Compound	Symmetry	System	Theory	Result	experimental value
NbW5Mo	#42	-	PET-MAD-S 1.6 (machine-learned potential)	VRH shear modulus G 107.2 GPa; Young's modulus (Voigt–Reuss–Hill average) 274.5 GPa; νH 0.280; polycrystalline longitudinal sound velocity 4.653 km/s; aggregate shear-wave velocity VS 2.571 km/s; Debye temperature from elastic wave velocities 337.0 K	-
TiMoMn4	#216	-	MACE-MPA-0 (machine-learned potential)	VRH shear modulus G 62.36 GPa; Young's modulus (Voigt–Reuss–Hill average) 168.6 GPa; elastic stiffness constant C11 262.0 GPa; elastic stiffness constant C12 153.4 GPa; elastic stiffness constant C44 68.39 GPa; νH 0.352	-
double perovskite Ba2CdWO6	#225	-	PBEsol	VRH shear modulus G 57.19 GPa; Young's modulus (Voigt–Reuss–Hill average) 150.2 GPa; elastic stiffness constant C11 223.1 GPa; elastic stiffness constant C12 89.63 GPa; elastic stiffness constant C44 51.58 GPa	-
SiC	P3m1	-	PBEsol	VRH shear modulus G 165.7 GPa; Young's modulus (Voigt–Reuss–Hill average) 393.7 GPa; elastic stiffness constant C11 482.4 GPa; elastic stiffness constant C12 102.4 GPa; elastic stiffness constant C13 48.91 GPa	SiC (phase not stated): Young's modulus = 470 GPa (whisker); SiC (α, P63mc): shear modulus = 165 GPa
Y4Ir7Pb6	#229	on the lattice of Y4Ir7Ge6	PET-OMAD-S (machine-learned potential)	VRH shear modulus G 123.1 GPa; Young's modulus (Voigt–Reuss–Hill average) 327.2 GPa; elastic stiffness constant C11 477.0 GPa; elastic stiffness constant C12 240.9 GPa; elastic stiffness constant C44 126.6 GPa; νH 0.329	-
Au2InSn	Cm	-	PET-OMat-S (machine-learned potential)	VRH shear modulus G 6.29 GPa; Young's modulus (Voigt–Reuss–Hill average) 18.26 GPa; max. Γ phonon freq. (computed cell) 131.8 cm⁻¹; energy relative to the R3m ordering 13.63 meV atom⁻¹; νH 0.452; polycrystalline longitudinal sound velocity 2.573 km/s	-
CdGeCl6	#148	on the lattice of CdSnCl6	PBEsol	VRH shear modulus G 12.36 GPa; Young's modulus (Voigt–Reuss–Hill average) 29.88 GPa; elastic stiffness constant C11 28.44 GPa; elastic stiffness constant C12 4.22 GPa; elastic stiffness constant C13 12.56 GPa	-
Ba2IrAl	R3m	-	MACE-MPA-0 (machine-learned potential)	VRH shear modulus G 6.64 GPa; Young's modulus (Voigt–Reuss–Hill average) 17.41 GPa; elastic stiffness constant C11 39.60 GPa; elastic stiffness constant C12 19.45 GPa; elastic stiffness constant C13 3.58 GPa; elastic stiffness constant C33 20.25 GPa	-
Hf5MoIr4	#123	-	SevenNet-l3i5 (machine-learned potential)	VRH shear modulus G 13.25 GPa; Young's modulus (Voigt–Reuss–Hill average) 38.79 GPa; elastic stiffness constant C11 178.1 GPa; elastic stiffness constant C12 173.9 GPa; elastic stiffness constant C13 175.9 GPa; elastic stiffness constant C33 200.7 GPa	-
MgPb3Se2Te2	#160	-	PET-OMat-S (machine-learned potential)	VRH shear modulus G 19.43 GPa; Young's modulus (Voigt–Reuss–Hill average) 50.18 GPa; elastic stiffness constant C11 63.67 GPa; elastic stiffness constant C12 28.68 GPa; elastic stiffness constant C13 29.62 GPa; elastic stiffness constant C33 58.24 GPa	-
CuAgAsO3	#7	-	PBEsol	VRH shear modulus G 23.84 GPa; Young's modulus (Voigt–Reuss–Hill average) 64.89 GPa; νH 0.361; polycrystalline longitudinal sound velocity 4.077 km/s; aggregate shear-wave velocity VS 1.902 km/s	-
ordered In0.4Ga0.6As	#44	-	GFN1-xTB (tight binding)	VRH shear modulus G 24.07 GPa; Young's modulus (Voigt–Reuss–Hill average) 63.64 GPa; νH 0.322; hardness (Vickers, empirical estimate) 3.635 GPa; polycrystalline longitudinal sound velocity 4.085 km/s; aggregate shear-wave velocity VS 2.094 km/s	-
CoCu2Al4	#166	-	SevenNet-0 (machine-learned potential)	VRH shear modulus G 37.15 GPa; Young's modulus (Voigt–Reuss–Hill average) 101.0 GPa; elastic stiffness constant C11 151.8 GPa; elastic stiffness constant C12 91.72 GPa; elastic stiffness constant C13 95.76 GPa; elastic stiffness constant C33 232.7 GPa	-
TiHgS2	R-3m	-	PET-OMAD-S (machine-learned potential)	VRH shear modulus G 13.50 GPa; Young's modulus (Voigt–Reuss–Hill average) 36.05 GPa; elastic stiffness constant C11 93.67 GPa; elastic stiffness constant C12 27.47 GPa; elastic stiffness constant C13 15.23 GPa; elastic stiffness constant C33 47.48 GPa	-
Sc3ZrRu4	#12	-	MACE-MPA-0 (machine-learned potential)	VRH shear modulus G 67.48 GPa; Young's modulus (Voigt–Reuss–Hill average) 175.9 GPa; νH 0.304; polycrystalline longitudinal sound velocity 5.554 km/s; aggregate shear-wave velocity VS 2.949 km/s; Debye temperature from elastic wave velocities 382.6 K	-
Y6Al2O	#225	-	MACE-MPA-0 (machine-learned potential)	VRH shear modulus G 34.88 GPa; Young's modulus (Voigt–Reuss–Hill average) 87.82 GPa; elastic stiffness constant C11 97.99 GPa; elastic stiffness constant C12 42.04 GPa; elastic stiffness constant C44 40.43 GPa; νH 0.259	-
MgTiO3	#155	R32 order with 12% unlike pairs	MACE-MPA-0 (machine-learned potential)	VRH shear modulus G 38.90 GPa; Young's modulus (Voigt–Reuss–Hill average) 103.5 GPa; max. Γ phonon freq. (computed cell) 699.5 cm⁻¹; energy relative to the R-3 ordering with 25% unlike pairs 174.8 meV atom⁻¹; νH 0.330; polycrystalline longitudinal sound velocity 6.553 km/s	MgTiO3 (ilmenite structure, R-3): longitudinal speed of sound = 8.38 km/s (polycrystal)
Nb4CrCuB4	#83	-	PET-OMat-S (machine-learned potential)	VRH shear modulus G 158.6 GPa; Young's modulus (Voigt–Reuss–Hill average) 390.8 GPa; elastic stiffness constant C11 407.8 GPa; elastic stiffness constant C12 149.0 GPa; elastic stiffness constant C13 165.0 GPa; elastic stiffness constant C33 413.3 GPa	-
Co4Ni3Pt	#10	-	EAM (force field)	VRH shear modulus G 64.05 GPa; Young's modulus (Voigt–Reuss–Hill average) 172.2 GPa; νH 0.344; polycrystalline longitudinal sound velocity 4.935 km/s; aggregate shear-wave velocity VS 2.405 km/s; Debye temperature from elastic wave velocities 357.7 K	-
Ta3Nb4	I4/mmm	-	MACE-MPA-0 (machine-learned potential)	VRH shear modulus G 14.33 GPa; Young's modulus (Voigt–Reuss–Hill average) 41.81 GPa; elastic stiffness constant C11 228.6 GPa; elastic stiffness constant C12 142.1 GPa; elastic stiffness constant C13 142.5 GPa; elastic stiffness constant C33 233.2 GPa	-
Ca2CoPO6	#225	-	MACE-MPA-0 (machine-learned potential)	VRH shear modulus G 66.17 GPa; Young's modulus (Voigt–Reuss–Hill average) 172.6 GPa; elastic stiffness constant C11 194.1 GPa; elastic stiffness constant C12 123.7 GPa; elastic stiffness constant C44 100.9 GPa; νH 0.304	-
MoCrGaC	#164	-	PET-OMat-S (machine-learned potential)	VRH shear modulus G 94.81 GPa; Young's modulus (Voigt–Reuss–Hill average) 238.0 GPa; elastic stiffness constant C11 257.8 GPa; elastic stiffness constant C12 73.34 GPa; elastic stiffness constant C13 132.6 GPa; elastic stiffness constant C33 288.0 GPa	-
BiSeBr	#186	-	LDA	VRH shear modulus G 14.11 GPa; Young's modulus (Voigt–Reuss–Hill average) 36.08 GPa; elastic stiffness constant C11 58.15 GPa; elastic stiffness constant C12 23.30 GPa; elastic stiffness constant C13 16.09 GPa	-
Zr2IrGa3	#166	-	PET-OMat-S (machine-learned potential)	VRH shear modulus G 71.09 GPa; Young's modulus (Voigt–Reuss–Hill average) 181.9 GPa; elastic stiffness constant C11 216.9 GPa; elastic stiffness constant C12 95.11 GPa; elastic stiffness constant C13 90.27 GPa; elastic stiffness constant C33 251.1 GPa	-
Nb5CoSi2	#115	-	PET-OMat-S (machine-learned potential)	VRH shear modulus G 67.97 GPa; Young's modulus (Voigt–Reuss–Hill average) 180.2 GPa; elastic stiffness constant C11 305.2 GPa; elastic stiffness constant C12 116.9 GPa; elastic stiffness constant C13 91.30 GPa; elastic stiffness constant C33 343.6 GPa	-
ZnZrPd2	#194	-	PET-OMAD-S (machine-learned potential)	VRH shear modulus G 41.89 GPa; Young's modulus (Voigt–Reuss–Hill average) 114.5 GPa; elastic stiffness constant C11 206.7 GPa; elastic stiffness constant C12 120.0 GPa; elastic stiffness constant C13 98.77 GPa; elastic stiffness constant C33 240.6 GPa	-
BaIrRhO6	P-31m	-	MACE-MPA-0 (machine-learned potential)	VRH shear modulus G 26.30 GPa; Young's modulus (Voigt–Reuss–Hill average) 71.00 GPa; max. Γ phonon freq. (computed cell) 575.3 cm⁻¹; energy relative to the P312 ordering 36.46 meV atom⁻¹; νH 0.350; polycrystalline longitudinal sound velocity 4.288 km/s	-
Mg3Hg3Se5Te	#156	-	MACE-MPA-0 (machine-learned potential)	VRH shear modulus G 14.24 GPa; Young's modulus (Voigt–Reuss–Hill average) 38.15 GPa; elastic stiffness constant C11 64.61 GPa; elastic stiffness constant C12 30.82 GPa; elastic stiffness constant C13 25.27 GPa; elastic stiffness constant C33 65.97 GPa	-
LiCo2IO6	R3	-	PET-OMat-S (machine-learned potential)	VRH shear modulus G 68.51 GPa; Young's modulus (Voigt–Reuss–Hill average) 172.0 GPa; elastic stiffness constant C11 229.6 GPa; elastic stiffness constant C12 106.7 GPa; elastic stiffness constant C13 66.50 GPa; elastic stiffness constant C33 151.8 GPa	-
Zr5N4	R-3m	-	PET-MAD-S 1.6 (machine-learned potential)	VRH shear modulus G 92.55 GPa; Young's modulus (Voigt–Reuss–Hill average) 233.5 GPa; elastic stiffness constant C11 310.1 GPa; elastic stiffness constant C12 88.03 GPa; elastic stiffness constant C13 99.30 GPa; elastic stiffness constant C33 275.3 GPa	-
LiVTe2	#194	on the lattice of LiNbTe2	PBEsol	VRH shear modulus G 29.67 GPa; Young's modulus (Voigt–Reuss–Hill average) 72.19 GPa; elastic stiffness constant C11 93.66 GPa; elastic stiffness constant C12 24.02 GPa; elastic stiffness constant C13 21.92 GPa	-
RuCu7	#225	-	PET-OMat-S (machine-learned potential)	VRH shear modulus G 48.33 GPa; Young's modulus (Voigt–Reuss–Hill average) 131.3 GPa; elastic stiffness constant C11 184.4 GPa; elastic stiffness constant C12 139.6 GPa; elastic stiffness constant C44 80.35 GPa; νH 0.358	-